PBEsol on HSE06 geometries run on wurtzite GaN in P63mc, Al on Ga's site next to Mn on Ga's site, charge +1, spin 3/2, about C1 symmetry, nucleus: Ga with 4 N at 1.93 to 2.00 Å, 3.21 Å from the atom with the most spin (remark: the isotropic part lacks core polarization) finished: isotropic ⁶⁹Ga hyperfine coupling a = 25.4 MHz, axial ⁶⁹Ga hyperfine coupling b (A∥ = a + 2b) = 2.00 MHz